Calculated properties

Crystal, Symmetry, Case, Functional, Remark, Result
4H-SiC, -, "interstitial O paired with interstitial H, net spin 1 μB at charge 0 and 0 μB at charge -1, in a metastable form at charge -1", HISS, one charge is never the lowest (negative U); such values missed their lab check, vertical photoionization energy (electron release from charge -1) 0.93 eV; vertical emission energy if radiative (hole capture at charge -1) 2.75 eV
baddeleyite-type HfO2, -, "interstitial H paired with the O vacancy, on the O site with 3 Hf neighbours at a mean 2.08 Å, net spin 1 μB at charge 0 and 0 μB at charge -1, in a metastable form at charge -1", r2SCAN, one charge is never the lowest (negative U); such energies were too low in their lab check, vertical photoionization energy (electron release from charge -1) 1.73 eV
bixbyite In2O3, Ia-3, "Re on In's site, on the In site with 6 O neighbours at a mean 2.19 Å, net spin 0 μB at charge +4 and 1 μB at charge +3", r2SCAN, the host also self-traps holes; such energies were too low in their lab check, vertical photoionization energy (hole release from charge +4) 0.86 eV
HfZrO4, No. 7, "interstitial H paired with the O vacancy, on the O site with 1 Hf + 2 Zr neighbours at a mean 2.11 Å, net spin 0 μB at charge +1 and 1 μB at charge 0", r2SCAN, one charge is never the lowest (negative U); such energies were too low in their lab check, vertical photoionization energy (electron release from charge 0) 1.20 eV
beta-Ga2O3, C2/m, "Ca on Ga's site next to a vacancy of O, on the Ga site with 4 O neighbours at a mean 1.84 Å and the O site with 3 Ga neighbours at a mean 1.91 Å, net spin 1 μB at charge +2 and 0 μB at charge +1, in a metastable form at charge +1", HSE06, the host also self-traps holes; such energies were too low in their lab check, vertical photoionization energy (hole release from charge +2) 1.91 eV
m-ZrO2, -, "Ni incorporated on the Zr sublattice, net spin 1 μB at charge +1 and 2 μB at charge 0", DD-r2SCAN, the same atoms are lower as another defect; the host also self-traps holes; such values missed their lab check, vertical photoionization energy (hole release from charge +1) 2.16 eV
alpha-quartz SiO2, -, "interstitial H paired with the O vacancy, net spin 0 μB at charge +1 and 1 μB at charge 0", HSE06, one charge is never the lowest (negative U); such energies were too low in their lab check, vertical photoionization energy (electron release from charge 0) 5.51 eV; vertical emission energy if radiative (hole capture at charge 0) 2.31 eV